First-principles data

With hybrid DFT (HSE06), we obtain for Y(Zr) in Zr-Pt-Ga compound ZrPtGa [P-62c] (1 in 12) a near-Fermi-level density of states (DOS, window half-width ≈ 0.4 eV) of 0.269 states/eV per atom.